Simulation summary

| Formula | Space group | Case | Theory | Remark | Result |
|---|---|---|---|---|---|
| Y3WO7 | C2221 | S substituting for O (site 2 of 5), 1 in 28 | vdW-DF2 | doubtful: it includes the strain energy of another functional's geometry | substitution energy 4.8 eV |
| Ca₅Pb₃ | No. 193 | silver at the lead position, substitution level 1/12 | r²SCAN+SOC | doubtful: it includes the strain energy of another functional's geometry | substitution energy 1.2 eV |
| Sc3Te2Se2 | C2/m | - | r2SCAN | - | formation energy from the elements -1.7 eV/atom |
| CaSb | No. 194 | - | PBEsol | - | average volume per atom 31 Å^3/atom |
| TaAs | No. 63 | - | PBEsol | - | electronic density of states near the Fermi level (within about 0.4 eV) 0.460 states/eV per atom |
| Sc₂GaAl₅N₈ | No. 8 | neutral gallium self-interstitial, relative to the pure elements, supercell of 32 atoms | WC | doubtful: it includes the strain energy of another functional's geometry | formation energy E_f 7.7 eV |
| V₅O₁₂ | No. 1 | titanium at the vanadium position (site 5 of 5), with 10% titanium | HSE06 | doubtful: the cell isn't fully relaxed | calculated widest DOS gap near the Fermi level EF 2.548 eV; calculated energy of the lowest unoccupied state relative to the highest occupied state 2.548 eV; total spin moment per cell 1 μB; largest on-site spin moment 0.749 μB |
| HgZnS2 | - | (110) film, about 8 Å thick (on the ordered crystal's own axes), with Te for the outermost S | N12-SX | - | calculated direct gap Eg,dir 2.402 eV |
| Zr₈Pt₂InGa₅ | No. 139 | - | r2SCAN | - | average volume per atom 19 Å^3/atom |
| HfZr2S6 | P-31m | sheet, 2 layers | LDA | - | electron affinity (EA) 5.5 eV |
| V₃Mo | No. 71 | - | HSE06 | doubtful: it includes the strain energy of another functional's geometry | formation energy from the elements -0.1 eV/atom |
| Sc₄InS₂ | No. 63 | neutral vacant sulfur site, relative to the pure elements, supercell of 28 atoms | r2SCAN | - | formation energy E_f 4.9 eV |
| Zr₃NbC₂N₂ | No. 166 | tungsten at the niobium position, substitution level 1/4 | HSE06 | doubtful: it includes the strain energy of another functional's geometry | substitution energy 1.6 eV |
| CdZnSiO4 | P2/m | - | SevenNet-0+D3(BJ) (machine-learned potential) | - | Voigt–Reuss–Hill shear modulus 55.96 GPa; Hill Young's modulus EH 151.8 GPa; νH 0.357; longitudinal sound speed in the polycrystalline material 6.290 km s⁻¹; transverse wave speed cT in a polycrystalline solid 2.969 km s⁻¹; Debye temperature derived from elastic moduli 460.4 K |
| Mg₇In₂Ga | No. 156 | - | HSE06 | - | electronic density of states near the Fermi level (within about 0.4 eV) 0.290 states/eV per atom |
| InAlAsSb | No. 160 | tellurium at the antimony position (next to 1 Al and 3 In), substitution level 1/8 | PET-OMat-S (machine-learned potential) | - | substitution energy -0.5 eV |